We ran PBE on ordered CdSe0.5Te0.5 (P-4m2, no. 115) (remark: doubtful: it includes the strain energy of another functional's geometry) and found that its energy relative to the Pmc21 structure is 0.56 meV/atom.
When GaAlN2 (P3m1) is calculated with PBE, the energy relative to the Pmc21 structure is 5.42 meV/atom.